crystal  symmetry  expt.  functional  result
ScMg2Al  Pmmm  -  r2SCAN, at 300 K with vibrations  vibrationally corrected r²SCAN volume at 300 K 20.85 Å^3/atom
LiNbO3-type ZnTiO3  R3c  ZnTiO3 (R-3): band gap 3.1 eV  DFT-HSE06  theoretical band gap Eg 4.58 eV
PdInSn2  Cmce  -  r2SCAN+rVV10  shear modulus G 35 GPa; elastic modulus 92 GPa
Ba4Zn3Ga5  P-6m2  -  DFT-r2SCAN  a* minus b* in the CIE L*a*b* colour space 2.6
Sc2NiAs  Amm2  -  DFT-r2SCAN  magnetic moment per atom 0.00 Bohr magnetons per atom
Li3Pb (110) surface  Fm-3m  -  DFT-r2SCAN  E_vac − EF 3.79 eV
CrO(PO4)  Pnma  -  r2SCAN+rVV10  largest site-resolved magnetic moment 0.79 μ_B; saturation magnetization 0.00 T; lowest energy among non-FM spin configurations, referenced to FM -8 meV per magnetic atom
BeSnP2  I-42d  -  PBEsol, with HSE06's band energies  acoustic-phonon share of the inverse hole mobility 1/μh (nearest 5%) 10 %; hole transport lifetime τtr 100 fs; μh along c (tetragonal, trigonal or hexagonal) 380 cm²/(V s); μp along the axis of maximum hole mobility, from full matrix elements 450 cm²/(V s); magnitude of the Seebeck coefficient at a hole concentration of 10¹⁸ cm⁻³ in that model 380 μV K⁻¹; m*_DOS,h (HSE06 bands) 0.46 m₀
La4InSb2 (312) surface  I-42d  -  r2SCAN+rVV10  surface energy 1.02 J/m^2
BaGa(BO3)F2  P-62c  -  Boltzmann equation in r2SCAN  wave-like tunneling fraction of the lattice thermal conductivity at 300 K calculated with r2SCAN 9.00 %; κL,max/κL,min at 300 K (r2SCAN, BTE) 1.01; worst-direction phonon thermal conductivity kph at 300 K (Boltzmann transport, r2SCAN) 2.54 W/(m·K); r2SCAN average phonon linewidth-to-frequency ratio at 300 K 2.8 %; orientation-averaged phonon thermal conductivity at 300 K from r²SCAN Boltzmann transport calculations 2.55 W/(m·K)
Sc5O7  C2/m  -  DFT-r2SCAN  intraband plasma energy at the r2SCAN level 2.48 eV; electrical resistivity of a square nanowire 8 nm wide at 300 K (r2SCAN) 42.7 micro-ohm cm; electrical resistivity due to phonon scattering at 77 K, calculated with Ziman's formula and the r2SCAN functional 2.86 micro-ohm cm; Drude relaxation time at 300 K (r2SCAN) 14.2 fs; temperature coefficient of the phonon-limited resistivity at 300 K in r2SCAN 0.480 % per K; ratio of the resistivity along the least conductive direction to that along the most conductive 6.27
Cu2Zn3(AsO4)4  P1  -  Boltzmann equation in r2SCAN+U  off-diagonal share of the phonon thermal conductivity at 300 K in an r2SCAN+U BTE calculation 29.06 %; lattice thermal conductivity anisotropy κ_max/κ_min at 300 K (r2SCAN+U, BTE) 2.24; smallest principal value of the lattice thermal conductivity tensor at 300 K from the Boltzmann transport equation with r²SCAN+U 1.00 W/(m·K); mean phonon Γ/ω at 300 K (r2SCAN+U BTE) 3.98 %; κl,avg (300 K, phonon BTE, r2SCAN+U) 1.58 W/(m·K)